Q: What does r2SCAN+rVV10 give for ZrBr2Cl6 (C2/c, #15)?
A: The size of the Br NMR quadrupolar coupling CQ is 974 MHz and the highest pure quadrupole resonance frequency of bromine is 487 MHz.

Q: What does r2SCAN give for Ni9GaAs2 (P4/mmm)?
A: The size of the As NMR quadrupolar coupling CQ is 5.06 MHz and the highest pure quadrupole resonance frequency of arsenic is 2.53 MHz.

Q: What does r2SCAN give for La2ScIr4Sb3 (P-4m2)?
A: The size of the Sc NMR quadrupolar coupling CQ is 9.55 MHz and the highest pure quadrupole resonance frequency of scandium is 2.05 MHz.

Q: What does r2SCAN give for MgHfZr2N4 (magnesium hafnium zirconium nitride) (P2/m, #10)?
A: The size of the Hf NMR quadrupolar coupling CQ is 176 MHz and the highest pure quadrupole resonance frequency of hafnium is 36.6 MHz.